cassiterite (tin(IV) oxide), Sb-vacancy pair (Sb_Sn–v_Sn) by HSE06 (remark: Sb_Sn–v_Sn(+1) can rearrange into a lower defect; the host may rearrange around Sb_Sn–v_Sn(+1); Sb_Sn–v_Sn can rearrange into a lower defect; shallow levels aren't counted) → highest thermodynamically stable charge state 1 e